Simulation summary

Compound, System, Method, Remark, Result
organosilicate glass (SiCOH) with one methyl group to three Si (modelled as Si30C10O55H30), "reaction Si-O + CH3OH → Si-OCH3 + H-O of one molecule with one Si-O bond, at one 1.63 Å bond picked for a low transition state, with the attacked Si bonded to 4 O, and the leaving O to 2 Si at an angle of 126° to the bond", r²SCAN+rVV10, this method missed its lab check on reaction energies; the glass is a bond-switching model, "ΔG of reaction at 25 °C, 1 bar per gas 0.22 eV; ΔG of reaction at 400 °C, 1 bar per gas 0.87 eV; ΔG of reaction at 900 °C, 1 bar per gas 1.68 eV"
"hydrogenated amorphous silicon carbide (a-SiC:H, 42 at.% H, Si40C44H60 cell)", "reaction Si-C + H2S → Si-SH + H-C of one molecule with one Si-C bond, single typical site, bond length 1.86 Å, target Si coordination: 1 H and 3 C, leaving C coordination: 4 Si, angles to the bond at C: 95°, 104°, 109°", r²SCAN+rVV10, this method missed its lab check on reaction energies; the glass is a bond-switching model, "ΔG of reaction at 25 °C, 1 bar per gas 2.07 eV; ΔG of reaction at 400 °C, 1 bar per gas 2.72 eV; ΔG of reaction at 900 °C, 1 bar per gas 3.53 eV"
amorphous-phase SnO2, "reaction Sn-O + H2O → Sn-OH + H-O of one molecule with one Sn-O bond, for one representative 2.04 Å Sn–O bond, attacked Sn coordinated by 7 O, leaving O by 3 Sn, at 109° and 133° to the breaking bond", r²SCAN+rVV10, this method missed its lab check on reaction energies; a learned potential made the glass; other bonds change too; the search is unsure in glasses with a metal, "ΔG of reaction at 25 °C, 1 bar per gas 1.56 eV; ΔG of reaction at 400 °C, 1 bar per gas 2.23 eV; ΔG of reaction at 900 °C, 1 bar per gas 3.08 eV"
amorphous-phase ZnSnO3, "reaction Zn-O + NH3 → Zn-NH2 + H-O of one molecule with one Zn-O bond, one representative bond of length 2.09 Å between the attacked Zn (bound to 4 O) and the departing O (bound to 2 Sn and 1 Zn, at 95° and 140° to the bond)", r²SCAN+rVV10, this method missed its lab check on reaction energies; a learned potential made the glass; other bonds change too; the search is unsure in glasses with a metal, "ΔG of reaction at 25 °C, 1 bar per gas 1.41 eV; ΔG of reaction at 400 °C, 1 bar per gas 2.08 eV; ΔG of reaction at 900 °C, 1 bar per gas 2.95 eV"
amorphous Si44O66 cell representing SiOₓ at x = 1.5, "reaction Si-O + HCl → Si-Cl + H-O of one molecule with one Si-O bond, one representative site, d(Si–O) = 1.63 Å, ∠Si–O–Si = 156°, attacked Si bound to 4 O, leaving O to 2 Si", r²SCAN+rVV10, this method missed its lab check on reaction energies; the glass is a bond-switching model, "ΔG of reaction at 25 °C, 1 bar per gas 1.44 eV; ΔG of reaction at 400 °C, 1 bar per gas 2.02 eV; ΔG of reaction at 900 °C, 1 bar per gas 2.76 eV"
"amorphous SiOCN (hydrogen content 11 at.%, cell composition Si40O40N18C10H14)", "reaction Si-C + H2S → Si-SH + H-C of one molecule with one Si-C bond, site picked for a low transition state and a low product: 1.98 Å bond, attacked Si coordinated by 2 O, 1 N and 1 C, leaving C coordinated by 2 H and 2 Si at 97°, 109°, 140° to the bond", r²SCAN+rVV10, this method missed its lab check on reaction energies; the glass is a bond-switching model; includes a lasting rearrangement of the glass, "ΔG of reaction at 25 °C, 1 bar per gas -1.86 eV; ΔG of reaction at 400 °C, 1 bar per gas -1.28 eV; ΔG of reaction at 900 °C, 1 bar per gas -0.54 eV"
amorphous-phase InGaZnO4, "reaction In-O + H2S → In-SH + H-O of one molecule with one In-O bond, at one 2.07 Å bond picked for a low transition state and for a low product, with the attacked In bonded to 5 O, and the leaving O to 1 Zn, 2 Ga and 1 In at angles of 93°, 117° and 129° to the bond", r²SCAN+rVV10, this method missed its lab check on reaction energies; a learned potential made the glass; other bonds change too; the search is unsure in glasses with a metal; the molecule splits at another bond first; the attacked bond doesn't fully break, "ΔG of reaction at 25 °C, 1 bar per gas 0.24 eV; ΔG of reaction at 400 °C, 1 bar per gas 0.91 eV; ΔG of reaction at 900 °C, 1 bar per gas 1.77 eV"
amorphous-phase In2O3, "reaction In-O + H2S → In-SH + H-O of one molecule with one In-O bond, for one 2.1 Å In–O linkage taken as typical, its attacked In having 5 bonds to O and its outgoing O bridging 4 In at 99°, 106° and 126° to the linkage", r²SCAN+rVV10, this method missed its lab check on reaction energies; a learned potential made the glass; other bonds change too; the search is unsure in glasses with a metal; includes a lasting rearrangement of the glass, "ΔG of reaction at 25 °C, 1 bar per gas 3.38 eV; ΔG of reaction at 400 °C, 1 bar per gas 4.06 eV; ΔG of reaction at 900 °C, 1 bar per gas 4.93 eV"
amorphous-phase GeSe2, "reaction Ge-Se + HF → Ge-F + H-Se of one molecule with one Ge-Se bond, one representative site, d(Ge–Se) = 2.41 Å, ∠Ge–Se–Ge = 103°, attacked Ge bound to 4 Se, leaving Se to 2 Ge", r²SCAN+rVV10, this method missed its lab check on reaction energies; a learned potential made the glass; includes a lasting rearrangement of the glass, "ΔG of reaction at 25 °C, 1 bar per gas 0.78 eV; ΔG of reaction at 400 °C, 1 bar per gas 1.31 eV; ΔG of reaction at 900 °C, 1 bar per gas 1.99 eV"
amorphous-phase Zn2SiO4, "reaction Zn-O + H2 → Zn-H + H-O of one molecule with one Zn-O bond, one representative bond of length 1.94 Å between the attacked Zn (bound to 4 O) and the departing O (bound to 1 Si and 2 Zn, at 101° and 134° to the bond)", r²SCAN+rVV10, this method missed its lab check on reaction energies; a learned potential made the glass; other bonds change too; the search is unsure in glasses with a metal; reducing the cations instead may be far more favourable, "ΔG of reaction at 25 °C, 1 bar per gas 1.93 eV; ΔG of reaction at 400 °C, 1 bar per gas 2.43 eV; ΔG of reaction at 900 °C, 1 bar per gas 3.11 eV"
amorphous-phase Y2Si2O7, "reaction Si-O + NH3 → Si-NH2 + H-O of one molecule with one Si-O bond, one site chosen for a low-lying TS, bond length 1.61 Å, attacked Si neighbors: 4 O, leaving O neighbors: 1 Si + 2 Y, angles to the bond: 88°, 141°", r²SCAN+rVV10, this method missed its lab check on reaction energies; a learned potential made the glass; other bonds change too; the search is unsure in glasses with a metal; the attacked bond doesn't fully break, "ΔG of reaction at 25 °C, 1 bar per gas 0.58 eV; ΔG of reaction at 400 °C, 1 bar per gas 1.20 eV; ΔG of reaction at 900 °C, 1 bar per gas 1.97 eV"
borosilicate glass with a 4:15 molar ratio of boron to silicon (model composition Si30B8O72), "reaction Si-O + NH3 → Si-NH2 + H-O of one molecule with one Si-O bond, one representative site, d(Si–O) = 1.61 Å, ∠Si–O–Si = 148°, attacked Si bound to 4 O, leaving O to 2 Si", r²SCAN+rVV10, this method missed its lab check on reaction energies; the glass is a bond-switching model, "ΔG of reaction at 25 °C, 1 bar per gas 1.60 eV; ΔG of reaction at 400 °C, 1 bar per gas 2.24 eV; ΔG of reaction at 900 °C, 1 bar per gas 3.03 eV"
B- and P-doped silica glass with B:P:Si = 3:2:14 (simulated as Si28B6P4O75), "reaction P-O + CH3OH → P-OCH3 + H-O of one molecule with one P-O bond, at one 1.58 Å bond of the attacked PO4 unit, selected for low transition-state energy, the leaving O bridging 1 P and 1 Si at an angle of 137°", r²SCAN+rVV10, this method missed its lab check on reaction energies; the glass is a bond-switching model, "ΔG of reaction at 25 °C, 1 bar per gas -0.06 eV; ΔG of reaction at 400 °C, 1 bar per gas 0.59 eV; ΔG of reaction at 900 °C, 1 bar per gas 1.40 eV"
amorphous-phase Zr2Al2O7, "reaction Al-O + H2 → Al-H + H-O of one molecule with one Al-O bond, single representative site, bond length 2.08 Å, nearest neighbors 5 O for the attacked Al and 2 Al and 2 Zr for the leaving O, whose other bonds lie at 91°, 94° and 109° to the breaking bond", r²SCAN+rVV10, this method missed its lab check on reaction energies; a learned potential made the glass; other bonds change too; the search is unsure in glasses with a metal, "ΔG of reaction at 25 °C, 1 bar per gas 1.85 eV; ΔG of reaction at 400 °C, 1 bar per gas 2.36 eV; ΔG of reaction at 900 °C, 1 bar per gas 3.05 eV"
amorphous-phase TeO2, "reaction Te-O + NH3 → Te-NH2 + H-O of one molecule with one Te-O bond, for one 1.95 Å Te–O bond chosen for its low-energy transition state, attacked Te coordinated by 4 O, leaving O by 2 Te, Te–O–Te angle 134°", r²SCAN+rVV10, this method missed its lab check on reaction energies; a learned potential made the glass; other bonds change too, "ΔG of reaction at 25 °C, 1 bar per gas 0.66 eV; ΔG of reaction at 400 °C, 1 bar per gas 1.26 eV; ΔG of reaction at 900 °C, 1 bar per gas 2.02 eV"
amorphous-phase La2Si2O7, "reaction Si-O + H2 → Si-H + H-O of one molecule with one Si-O bond, one typical bond, r(Si–O) = 1.61 Å, CN(attacked Si) = 4 O, CN(leaving O) = 1 Si + 2 La, θ at O = 100°, 143° relative to the bond", r²SCAN+rVV10, this method missed its lab check on reaction energies; a learned potential made the glass; other bonds change too; the search is unsure in glasses with a metal; the attacked bond doesn't fully break, "ΔG of reaction at 25 °C, 1 bar per gas 1.61 eV; ΔG of reaction at 400 °C, 1 bar per gas 2.10 eV; ΔG of reaction at 900 °C, 1 bar per gas 2.76 eV"
amorphous-phase CaMgSi2O6, "reaction Mg-O + HF → Mg-F + H-O of one molecule with one Mg-O bond, one representative site: d(Mg–O) = 2.14 Å, attacked Mg neighbors 4 O, leaving O neighbors 1 Si + 3 Mg, ∠Mg–O–X = 88°, 116°, 133° from this bond", r²SCAN+rVV10, this method missed its lab check on reaction energies; a learned potential made the glass; other bonds change too; the search is unsure in glasses with a metal; the molecule falls apart with no barrier, "ΔG of reaction at 25 °C, 1 bar per gas -0.37 eV; ΔG of reaction at 400 °C, 1 bar per gas 0.22 eV; ΔG of reaction at 900 °C, 1 bar per gas 0.98 eV"
amorphous-phase Sc2O3, "reaction Sc-O + HF → Sc-F + H-O of one molecule with one Sc-O bond, a single bond of length 2.06 Å selected for low TS energy, target Sc bound to 6 O, departing O bound to 4 Sc at 98°, 103° and 145° from the bond", r²SCAN+rVV10, this method missed its lab check on reaction energies; a learned potential made the glass; other bonds change too; the search is unsure in glasses with a metal; the molecule falls apart with no barrier; the attacked bond doesn't fully break, "ΔG of reaction at 25 °C, 1 bar per gas -1.29 eV; ΔG of reaction at 400 °C, 1 bar per gas -0.74 eV; ΔG of reaction at 900 °C, 1 bar per gas -0.03 eV"
"hydrogenated amorphous silicon carbonitride (a-SiCN:H, 21 at.% H, Si46N32C26H28 cell)", "reaction Si-H + H2 → Si-H + H2 of one molecule with one Si-H bond, r(Si–H) = 1.49 Å, one bond selected for low ETS, attacked Si CN = 1 (H) + 1 (N) + 2 (C), leaving H CN = 1 (Si)", r²SCAN+rVV10, "this method missed its lab check on reaction energies; the glass is a bond-switching model; this glass's gap and easiest reactions may be those of defects; an exchange, so it measures only a rearrangement of the glass", free energy change of the reaction at 25 °C with the by-product evolved as gas and every gaseous species at 1 bar 0.00 eV; free energy change of the reaction at 400 °C with the by-product evolved as gas and every gaseous species at 1 bar 0.00 eV; free energy change of the reaction at 900 °C with the by-product evolved as gas and every gaseous species at 1 bar 0.00 eV
amorphous-phase Na2Si2O5, "reaction Na-O + NH3 → Na-NH2 + H-O of one molecule with one Na-O bond, one representative site: d(Na–O) = 2.24 Å, attacked Na neighbors 5 O, leaving O neighbors 1 Si + 3 Na, ∠Na–O–X = 86°, 116°, 120° from this bond", r²SCAN+rVV10, this method missed its lab check on reaction energies; a learned potential made the glass; other bonds change too; the search is unsure in glasses with a metal; the attacked bond doesn't fully break; includes a lasting rearrangement of the glass, "ΔG of reaction at 25 °C, 1 bar per gas 1.72 eV; ΔG of reaction at 400 °C, 1 bar per gas 2.34 eV; ΔG of reaction at 900 °C, 1 bar per gas 3.12 eV"
amorphous-phase Ta2O5, "reaction Ta-O + H2S → Ta-SH + H-O of one molecule with one Ta-O bond, site selected for a low-lying product state, Ta–O distance 1.94 Å, first shell of 6 O for the attacked Ta and 2 Ta for the leaving O, Ta–O–Ta = 133°", r²SCAN+rVV10, this method missed its lab check on reaction energies; a learned potential made the glass; other bonds change too; the search is unsure in glasses with a metal; the attacked bond doesn't fully break, "ΔG of reaction at 25 °C, 1 bar per gas 0.52 eV; ΔG of reaction at 400 °C, 1 bar per gas 1.18 eV; ΔG of reaction at 900 °C, 1 bar per gas 2.01 eV"
"amorphous SiBCN (hydrogen content 8 at.%, cell composition Si28B24N54C8H10)", "reaction B-N + CH3OH → B-OCH3 + H-N of one molecule with one B-N bond, attack at B 3-fold coordinated by N, leaving N 3-fold coordinated by B at 96° and 118° to the reacting bond, one 1.47 Å bond chosen for low product energy", r²SCAN+rVV10, this method missed its lab check on reaction energies; the glass is a bond-switching model; this glass's gap and easiest reactions may be those of defects; the molecule splits at another bond first; the attacked bond doesn't fully break, "ΔG of reaction at 25 °C, 1 bar per gas -1.91 eV; ΔG of reaction at 400 °C, 1 bar per gas -1.16 eV; ΔG of reaction at 900 °C, 1 bar per gas -0.20 eV"
amorphous As2Se3, "reaction As-Se + HF → As-F + H-Se of one molecule with one As-Se bond, at one 2.4 Å bond picked as typical, with the attacked As bonded to 3 Se, and the leaving Se to 2 As at an angle of 106° to the bond", r²SCAN+rVV10, this method missed its lab check on reaction energies; a learned potential made the glass, "ΔG of reaction at 25 °C, 1 bar per gas 0.75 eV; ΔG of reaction at 400 °C, 1 bar per gas 1.25 eV; ΔG of reaction at 900 °C, 1 bar per gas 1.88 eV"
amorphous-phase Al3O3N, "reaction Al-O + NH3 → Al-NH2 + H-O of one molecule with one Al-O bond, at one 1.78 Å bond picked for a low transition state and for a low product, with the attacked Al bonded to 4 O and 1 N, and the leaving O to 3 Al at angles of 131° and 134° to the bond", r²SCAN+rVV10, this method missed its lab check on reaction energies; a learned potential made the glass; other bonds change too; the search is unsure in glasses with a metal; the attacked bond doesn't fully break, "ΔG of reaction at 25 °C, 1 bar per gas 0.69 eV; ΔG of reaction at 400 °C, 1 bar per gas 1.36 eV; ΔG of reaction at 900 °C, 1 bar per gas 2.20 eV"
amorphous-phase HfAl2O5, "reaction Hf-O + H2 → Hf-H + H-O of one molecule with one Hf-O bond, one representative bond of length 2.11 Å between the attacked Hf (bound to 8 O) and the departing O (bound to 2 Al and 1 Hf, at 106° and 113° to the bond)", r²SCAN+rVV10, this method missed its lab check on reaction energies; a learned potential made the glass; other bonds change too; the search is unsure in glasses with a metal; the attacked bond doesn't fully break, "ΔG of reaction at 25 °C, 1 bar per gas 2.52 eV; ΔG of reaction at 400 °C, 1 bar per gas 3.05 eV; ΔG of reaction at 900 °C, 1 bar per gas 3.77 eV"
amorphous sp²-bonded BN, "reaction B-N + H2S → B-SH + H-N of one molecule with one B-N bond, at one 1.42 Å bond picked as typical, with the attacked B bonded to 3 N, and the leaving N to 3 B at angles of 102° and 115° to the bond", r²SCAN+rVV10, this method missed its lab check on reaction energies; the glass is a bond-switching model; the attacked bond doesn't fully break, "ΔG of reaction at 25 °C, 1 bar per gas 1.44 eV; ΔG of reaction at 400 °C, 1 bar per gas 2.12 eV; ΔG of reaction at 900 °C, 1 bar per gas 2.99 eV"
amorphous-phase GeSe, "reaction Ge-Ge + HCl → Ge-Cl + H-Ge of one molecule with one Ge-Ge bond, at one representative 2.47 Å bond, attacked Ge coordinated to 2 Se and 2 Ge, leaving Ge coordinated to 2 Se and 2 Ge at 91°, 102° and 151° to that bond", r²SCAN+rVV10, this method missed its lab check on reaction energies; a learned potential made the glass, "ΔG of reaction at 25 °C, 1 bar per gas 1.79 eV; ΔG of reaction at 400 °C, 1 bar per gas 2.33 eV; ΔG of reaction at 900 °C, 1 bar per gas 3.02 eV"
amorphous Nb2O5, "reaction Nb-O + HCl → Nb-Cl + H-O of one molecule with one Nb-O bond, at one 1.87 Å bond picked for a low product, with the attacked Nb bonded to 5 O, and the leaving O to 2 Nb at an angle of 111° to the bond", r²SCAN+rVV10, this method missed its lab check on reaction energies; a learned potential made the glass; other bonds change too; the search is unsure in glasses with a metal; the molecule splits at another bond first; the attacked bond doesn't fully break, "ΔG of reaction at 25 °C, 1 bar per gas -0.42 eV; ΔG of reaction at 400 °C, 1 bar per gas 0.18 eV; ΔG of reaction at 900 °C, 1 bar per gas 0.94 eV"